First-principles data

crystal  space group  method  remark  top optical phonon [cm-1]
Ru$_{2}$CoNiAl$_{4}$  P4/mmm  MACE-MPA-0 (machine-learned potential)  without LO-TO splitting  362